CdHg₃Te₂Se₂ (#5) by PBEsol → formation enthalpy -0.24 eV per atom
CeTeH (P63/mmc) by r²SCAN → formation enthalpy -1.33 eV per atom
BiSb3O8 (C2) by r²SCAN → formation enthalpy -1.51 eV per atom
MgHfAu₄Zn₂ (#123) by optB88-vdW (remark: doubtful: it includes the strain energy of another functional's geometry) → formation enthalpy -0.43 eV per atom
YNbS₄ (#13) by optB88-vdW (remark: doubtful: it includes the strain energy of another functional's geometry) → formation enthalpy -1.57 eV per atom
Zn₂PtAg (#47) by r²SCAN → formation enthalpy -0.33 eV per atom
MgTiCu₂ (#225) by LDA → formation enthalpy -0.10 eV per atom
CaLaSe₂ (#123) by r²SCAN → formation enthalpy -2.24 eV per atom
Y₆AsPS₄ (#12) by LDA (remark: doubtful: it includes the strain energy of another functional's geometry) → formation enthalpy -2.12 eV per atom
BaMgTe₂ (#166) by PET-OMAD-S (machine-learned potential) → formation enthalpy -1.24 eV per atom
TiWNbC₃ (#156) by RPA@r²SCAN → formation enthalpy -0.51 eV per atom
Na₂SrBiF (#123) by r²SCAN → formation enthalpy -1.71 eV per atom
Ag₃AsSe₄ (#215) by TPSS → formation enthalpy 0.03 eV per atom
Al₃BAs₄ (#38) by r²SCAN → formation enthalpy -0.33 eV per atom
Y₂RuCoZn (#44) by TM (remark: doubtful: it includes the strain energy of another functional's geometry) → formation enthalpy -0.24 eV per atom
CdAl4Sb4Se (R3m) by r²SCAN → formation enthalpy -0.38 eV per atom